{"compound": "CuUSn2S5", "space_group": "No. 36", "method": "HSE", "calculated least direct gap [eV]": 0.82}
{"compound": "TlPb2NpBr8", "space_group": "No. 10", "method": "r2SCAN+rVV10", "calculated least direct gap [eV]": 1.87, "calculated band gap with spin-orbit coupling [eV]": 1.20}
{"compound": "K6EuBr8", "space_group": "No. 225", "method": "HSE", "calculated least direct gap [eV]": 3.20}
{"compound": "CaReBr6", "space_group": "No. 148", "method": "HSE", "calculated least direct gap [eV]": 2.53}
{"compound": "Cs3BaPb2Br9", "space_group": "No. 164", "method": "HSE", "calculated least direct gap [eV]": 3.66, "calculated band gap with spin-orbit coupling [eV]": 2.72, "calculated least direct gap with spin-orbit coupling [eV]": 2.72}
{"compound": "PaBr11", "space_group": "P-1", "method": "HSE", "calculated least direct gap [eV]": 2.90, "calculated band gap with spin-orbit coupling [eV]": 2.78, "calculated least direct gap with spin-orbit coupling [eV]": 2.85}
{"compound": "Ba2CrMoO6", "space_group": "No. 139", "method": "HSE", "calculated least direct gap [eV]": 1.22}
{"compound": "Tl2NiPt3Se6", "space_group": "P-3m1", "method": "HSE", "calculated least direct gap [eV]": 0.40, "calculated band gap with spin-orbit coupling [eV]": 0.18, "calculated least direct gap with spin-orbit coupling [eV]": 0.33}
{"compound": "Ba2CrUS6", "space_group": "No. 12", "method": "HSE", "calculated least direct gap [eV]": 1.68}
{"compound": "Na4CdTeO6", "space_group": "No. 5", "method": "HSE", "calculated least direct gap [eV]": 3.68, "calculated band gap with spin-orbit coupling [eV]": 3.63, "calculated least direct gap with spin-orbit coupling [eV]": 3.67}
{"compound": "sodium yttrium borohydride (NaY(BH4)4)", "space_group": "No. 20", "method": "HSE", "calculated least direct gap [eV]": 7.30, "calculated band gap with spin-orbit coupling [eV]": 7.22}
{"compound": "Nd2Br5", "space_group": "No. 11", "method": "HSE", "remark": "4f levels left out", "calculated least direct gap [eV]": 1.05}